First-principles data

| Formula | Case | Theory | Remark | ¹⁷O C_Q [MHz] |
|---|---|---|---|---|
| amorphous 2:1:2 indium-gallium-zinc oxide | O atom (bonded to 2 Ga and 1 Zn; to 1 In and 2 Ga without the defect; 2.65 Å from the defect) at interstitial H (charge -1; as H on metal; nearest metals Ga at 1.7 Å, Ga at 1.8 Å, In at 2.7 Å, Zn at 3.0 Å and Ga at 3.3 Å) | LAK on r²SCAN geometries | such values missed their lab check; a learned potential made the glass; usually not the lowest form at this charge | 3.74 |
| amorphous 5:1:6 indium-gallium-zinc oxide | O atom (bonded to 2 In and 2 Zn at 2.06 to 2.14 Å), defect-free, melt-quenched sample 1 | LAK on r²SCAN geometries | such values missed their lab check; a learned potential made the glass | -2.66 |